First-principles data

| compound | system | theory | root-mean-square (RMS) radius of the orbital from which the electron is removed in vertical ionization [Å] |
|---|---|---|---|
| gaseous Zr(CF3)Cl3 | name: trichloro(trifluoromethyl)zirconium | ωB97M-V//ωB97X-D3(BJ) | 1.6 |